At the G0W0@r²SCAN (with r²SCAN's spin-orbit coupling added) level, Cd4ZnS5 [R3m] shows a calculated G0W0+SOC direct band gap of 2.45 eV and a calculated difference between the direct and fundamental band gaps (G0W0+SOC) of 0.00 eV.
At the G0W0@r²SCAN (with r²SCAN's spin-orbit coupling added) level, calcite-type GaBO₃ [R3̄c] shows a calculated G0W0+SOC direct band gap of 7.37 eV and a calculated difference between the direct and fundamental band gaps (G0W0+SOC) of 0.00 eV.
According to G0W0@r²SCAN (with r²SCAN's spin-orbit coupling added), La₄Se₇S [P1] has a calculated G0W0+SOC direct band gap of 1.54 eV and a calculated difference between the direct and fundamental band gaps (G0W0+SOC) of 0.78 eV.
At the G0W0@r²SCAN (with r²SCAN's spin-orbit coupling added) level, AgCdGaTe3 [C2221] shows a calculated G0W0+SOC direct band gap of 1.06 eV and a calculated difference between the direct and fundamental band gaps (G0W0+SOC) of 0.00 eV.
According to G0W0@r²SCAN (with r²SCAN's spin-orbit coupling added), AgMg₂InTe₄ [I4̄2m] has a calculated G0W0+SOC direct band gap of 2.20 eV and a calculated difference between the direct and fundamental band gaps (G0W0+SOC) of 0.00 eV.
At the G0W0@r²SCAN (with r²SCAN's spin-orbit coupling added) level, BaMgSiO4 [P63] shows a calculated G0W0+SOC direct band gap of 7.14 eV and a calculated difference between the direct and fundamental band gaps (G0W0+SOC) of 0.00 eV.
At the G0W0@r²SCAN (with r²SCAN's spin-orbit coupling added) level, GeSiSe₃ [C2/m] shows a calculated G0W0+SOC direct band gap of 1.73 eV and a calculated difference between the direct and fundamental band gaps (G0W0+SOC) of 0.04 eV.
At the G0W0@r²SCAN (with r²SCAN's spin-orbit coupling added) level, TiSn₄O₁₀ [P1̄] shows a calculated G0W0+SOC direct band gap of 4.02 eV and a calculated difference between the direct and fundamental band gaps (G0W0+SOC) of 0.00 eV.
According to G0W0@r²SCAN (with r²SCAN's spin-orbit coupling added), Sb₄Se₃S₃ [P2₁/m] has a calculated G0W0+SOC direct band gap of 1.66 eV and a calculated difference between the direct and fundamental band gaps (G0W0+SOC) of 0.12 eV.
At the G0W0@r²SCAN (with r²SCAN's spin-orbit coupling added) level, Mg2NbN3 [P21/c] shows a calculated G0W0+SOC direct band gap of 2.52 eV and a calculated difference between the direct and fundamental band gaps (G0W0+SOC) of 0.08 eV.
According to G0W0@r²SCAN (with r²SCAN's spin-orbit coupling added), BaP₂ [P2₁/c] has a calculated G0W0+SOC direct band gap of 1.32 eV and a calculated difference between the direct and fundamental band gaps (G0W0+SOC) of 0.00 eV.
According to G0W0@r²SCAN (with r²SCAN's spin-orbit coupling added), Na₂RuONBr₅ [Pnma] has a calculated G0W0+SOC direct band gap of 3.67 eV and a calculated difference between the direct and fundamental band gaps (G0W0+SOC) of 0.02 eV.
According to G0W0@r²SCAN (with r²SCAN's spin-orbit coupling added), Zn2PN3 [Cmc21] has a calculated G0W0+SOC direct band gap of 5.28 eV and a calculated difference between the direct and fundamental band gaps (G0W0+SOC) of 0.81 eV.
According to G0W0@r²SCAN (with r²SCAN's spin-orbit coupling added), MgSnAsP [Cc] has a calculated G0W0+SOC direct band gap of 1.78 eV and a calculated difference between the direct and fundamental band gaps (G0W0+SOC) of 0.00 eV.
At the G0W0@r²SCAN (with r²SCAN's spin-orbit coupling added) level, Ga2SeS5 [P1] shows a calculated G0W0+SOC direct band gap of 2.48 eV and a calculated difference between the direct and fundamental band gaps (G0W0+SOC) of 0.25 eV.
According to G0W0@r²SCAN (with r²SCAN's spin-orbit coupling added), Zn₃TeS₂ [Cc] has a calculated G0W0+SOC direct band gap of 2.80 eV and a calculated difference between the direct and fundamental band gaps (G0W0+SOC) of 0.00 eV.
At the G0W0@r²SCAN (with r²SCAN's spin-orbit coupling added) level, Ag₂ZnGeSeS₃ [Cm] shows a calculated G0W0+SOC direct band gap of 1.56 eV and a calculated difference between the direct and fundamental band gaps (G0W0+SOC) of 0.00 eV.
According to G0W0@r²SCAN (with r²SCAN's spin-orbit coupling added), MgHgTe₂ [R3m] has a calculated G0W0+SOC direct band gap of 0.88 eV and a calculated difference between the direct and fundamental band gaps (G0W0+SOC) of 0.00 eV.
According to G0W0@r²SCAN (with r²SCAN's spin-orbit coupling added), Cd3TeS2 [Fdd2] has a calculated G0W0+SOC direct band gap of 1.82 eV and a calculated difference between the direct and fundamental band gaps (G0W0+SOC) of 0.00 eV.
At the G0W0@r²SCAN (with r²SCAN's spin-orbit coupling added) level, BaMg₂P₂ [P3̄m1] shows a calculated G0W0+SOC direct band gap of 2.80 eV and a calculated difference between the direct and fundamental band gaps (G0W0+SOC) of 0.66 eV.
According to G0W0@r²SCAN (with r²SCAN's spin-orbit coupling added), Pb₂IBrF₂ [P4mm] has a calculated G0W0+SOC direct band gap of 3.42 eV and a calculated difference between the direct and fundamental band gaps (G0W0+SOC) of 0.02 eV.
According to G0W0@r²SCAN (with r²SCAN's spin-orbit coupling added), CaMg₃GeN₄ [Cm] has a calculated G0W0+SOC direct band gap of 2.77 eV and a calculated difference between the direct and fundamental band gaps (G0W0+SOC) of 0.02 eV.
According to G0W0@r²SCAN (with r²SCAN's spin-orbit coupling added), BiSbSe₃ [Pnma] has a calculated G0W0+SOC direct band gap of 1.03 eV and a calculated difference between the direct and fundamental band gaps (G0W0+SOC) of 0.09 eV.
At the G0W0@r²SCAN (with r²SCAN's spin-orbit coupling added) level, YAsP₄ [P2₁/m] shows a calculated G0W0+SOC direct band gap of 1.28 eV and a calculated difference between the direct and fundamental band gaps (G0W0+SOC) of 0.46 eV.
According to G0W0@r²SCAN (with r²SCAN's spin-orbit coupling added), chalcopyrite BeGeP₂ has a calculated G0W0+SOC direct band gap of 2.08 eV and a calculated difference between the direct and fundamental band gaps (G0W0+SOC) of 0.29 eV.
At the G0W0@r²SCAN (with r²SCAN's spin-orbit coupling added) level, Mg₂ZnS₃ [Cc] shows a calculated G0W0+SOC direct band gap of 4.82 eV and a calculated difference between the direct and fundamental band gaps (G0W0+SOC) of 0.00 eV.
At the G0W0@r²SCAN (with r²SCAN's spin-orbit coupling added) level, CaZnSiO₄·H₂O [Cc] shows a calculated G0W0+SOC direct band gap of 6.83 eV and a calculated difference between the direct and fundamental band gaps (G0W0+SOC) of 0.00 eV.
At the G0W0@r²SCAN (with r²SCAN's spin-orbit coupling added) level, YWN3 [C2/c] shows a calculated G0W0+SOC direct band gap of 3.62 eV and a calculated difference between the direct and fundamental band gaps (G0W0+SOC) of 0.15 eV.
At the G0W0@r²SCAN (with r²SCAN's spin-orbit coupling added) level, Ba2Y2O5 [C2/m] shows a calculated G0W0+SOC direct band gap of 5.02 eV and a calculated difference between the direct and fundamental band gaps (G0W0+SOC) of 0.17 eV.
According to G0W0@r²SCAN, MgAl₂SiN₄ [Pc] has a calculated G0W0+SOC direct band gap of 6.23 eV and a calculated difference between the direct and fundamental band gaps (G0W0+SOC) of 0.05 eV.
At the G0W0@r²SCAN (with r²SCAN's spin-orbit coupling added) level, Mg₂CdZn₂Se₅ [Imm2] shows a calculated G0W0+SOC direct band gap of 2.83 eV and a calculated difference between the direct and fundamental band gaps (G0W0+SOC) of 0.00 eV.
According to G0W0@r²SCAN (with r²SCAN's spin-orbit coupling added), Sr₂Sn [Pnma] has a calculated G0W0+SOC direct band gap of 0.67 eV and a calculated difference between the direct and fundamental band gaps (G0W0+SOC) of 0.00 eV.